crystal & symmetry & theory & Y 4d PDOS per atom integrated over occupied states & centre of gravity of the occupied Y 4d states with respect to the Fermi energy [eV] & Si 3p PDOS per atom integrated over occupied states & centre of gravity of the occupied Si 3p states with respect to the Fermi energy [eV] & O 2p PDOS per atom integrated over occupied states & centre of gravity of the occupied O 2p states with respect to the Fermi energy [eV] \\
\hline
Sr$_2$Y$_2$Si$_2$O & I4/mmm, no. 139 & r²SCAN & 1.8 & -3.06 & 3.8 & -1.52 & 5.0 & -5.57 \\